{"compound": "rubidium sodium iron oxide RbNa2FeO3", "space_group": "Pnma", "method": "PBE+U", "lattice parameter along the a axis [Å]": 6.806, "lattice parameter b [Å]": 6.356, "unit-cell parameter c [Å]": 10.33}
{"compound": "YScIn4N6", "space_group": "Cm", "method": "PET-OMAD-S (machine-learned potential)", "isotropic shear modulus μ (Hill approximation) [GPa]": 40.46, "Young's modulus (Voigt–Reuss–Hill average) [GPa]": 109.8, "Poisson's ratio from the Hill-averaged bulk and shear moduli": 0.357, "polycrystalline longitudinal elastic wave velocity v_l [km s⁻¹]": 5.517, "v_t (polycrystal) [km s⁻¹]": 2.598, "Debye temperature from elastic constants [K]": 348.1}